[r²SCAN+rVV10] clean Ru(0001), tetrakis(dimethylamido)hafnium adsorbed on a full inhibitor layer of HCOOH (bound by HCOOH → CHO2* + ½ H2; 7.6 per nm²), less one molecule per cell,, 1.57 nm² cell (remark: not checked against measurements): molecular ΔE_ads (negative for binding) = -0.95 eV
[HSE06-D3(BJ)//r²SCAN+rVV10] GaF₃ (01-12) facet at its site of sixfold coordination, reaction Ga* + F* + Hhfac(g) → Ga(hfac)* + HF(g) at a top Ga atom (originally bonded to 6 F), 2.01 nm² cell (remark: not checked against measurements): reaction energy ΔE for taking up the ligand = -0.71 eV
[HSE06] quartz-type GeO₂, Pᵢ (remark: this charge state isn't settled): shortest P–O bond length, q = +5 = 1.50 Å, shortest P–O bond length, q = +4 = 1.53 Å, shortest P–O bond length, q = +3 = 1.61 Å, shortest P–O bond length, q = +2 = 1.62 Å, shortest P–O bond length, q = +1 = 1.54 Å, shortest P–O bond length, q = -1 = 1.55 Å
[PBEsol ΔSCF on r²SCAN geometries] alpha-Al2O3 [R-3c], P on Al's site, charge 0, atom: O with 3 Al at 1.78 to 1.92 Å, 2.4 Å from the defect (remark: such values missed their lab check): O 1s XPS chemical shift relative to the defect-free host = -1.02 eV
[HSE06] interstitial hydrogen close to the interface of a HfO₂/SiO₂ bilayer on (001)-oriented Si₀.₅Ge₀.₅ biaxially strained to the Si lattice constant, 6.7 Å into the Si0.5Ge0.5 from interface 1, the upper (001) face of Si0.5Ge0.5 against SiO2, bonded to 1 Ge + 1 Si at charge +1, bonded to 1 Si at charge -1 (remark: one site in one model; this method missed its lab check): isotropic part of the 29Si hyperfine tensor at the atom with the largest spin, charge state 0 = -138.0 MHz
[r2SCAN] Ir [Fm-3m], Os replacing Ir at the peak of the γ-surface path for a 1/6[11-2] displacement on (111): Bader charge of Os at the site nearest the fault plane = 0.33 e, shortest interatomic distance from Os at the site adjacent to the fault plane (closest site) = 2.662 Å, osmium Bader net charge away from the fault (bulk-like site) = 0.34 e, distance between Os and its closest neighboring atom, far from the fault = 2.704 Å, ΔV_rel at a site remote from the fault plane = -0.2 Å³
[HSE06] HfZrO4 [Pc], vacancy of O next to a vacancy of O, polar orthorhombic phase, Hf and Zr in alternate (001) planes, charge +1, spin 1/2, on the O site with 1 Hf and 2 Zr at a mean 2.11 Å and the O site with 2 Hf and 2 Zr at a mean 2.19 Å, about C1 symmetry, nucleus: Zr with 6 O at 2.10 to 2.21 Å, with the most spin: f-projected spin magnetization within the atom's PAW sphere = 0.001 electrons
[r²SCAN with HSE06 band edges] C-type Y₂O₃, Ta_Y, on the 24d site with 6 O neighbours at a mean 2.28 Å (remark: the carriers may be the host's own; a charge may not be stable; a further charge may be stable): lowest stable defect charge state = -1 e